At the PBEsol level, Ge2BiSbTe2Se3 (Cm) shows a mean distance from Te to its 4 nearest neighbours of 2.959 Å and a mean distance from Se to its 4 nearest neighbours of 2.847 Å.

At the PBE level, monoclinic ZnHg2Te2S (Cm) shows a mean distance from Te to its 4 nearest neighbours of 2.794 Å and a mean distance from S to its 4 nearest neighbours of 2.568 Å.

According to PBE, Ba2WTeO8 (I-4) (remark: doubtful) has a mean distance from Te to its 4 nearest neighbours of 1.835 Å.